ZrSnS4, freestanding sheet
functional: LDA
electron affinity: 6.51 eV

PbFI, freestanding sheet, biaxially strained in plane by -0.75%
functional: PBEsol
electron affinity: 4.18 eV

Sc2Se2Te, freestanding sheet, biaxially strained in plane by -0.75%
functional: BLYP
remark: doubtful
electron affinity: 4.67 eV

Bi3Sb3SeS2Te6, freestanding sheet, biaxially strained in plane by -0.8%
functional: PBEsol
remark: doubtful
electron affinity: 4.05 eV

In2SeS, sheet, +1% uniaxial strain in its plane, at right angles to a shortest lattice vector
functional: LDA
electron affinity: 4.73 eV

AgBiPCl, freestanding sheet, biaxially strained in plane by +1%
functional: r2SCAN
remark: doubtful
electron affinity: 3.37 eV

BiSbSe2Te, freestanding sheet, biaxially strained in plane by -2%
functional: PBEsol
electron affinity: 4.47 eV

Sn2NBr, freestanding sheet
functional: PW91
electron affinity: 4.79 eV

As4Se4BrClI2, freestanding sheet, uniaxially strained by +2.25% along a shortest lattice vector
functional: HSEsol
remark: doubtful: the k-points may have missed a band edge, or a crossing of bands
electron affinity: 4.11 eV

W2S3Se, freestanding sheet
functional: PBE+SOC
remark: doubtful
electron affinity: 3.95 eV

WMoS4, freestanding sheet
functional: BLYP
electron affinity: 3.93 eV

Sb2SeTe2, freestanding sheet, biaxially strained in plane by +3%
functional: PBE
remark: doubtful
electron affinity: 4.66 eV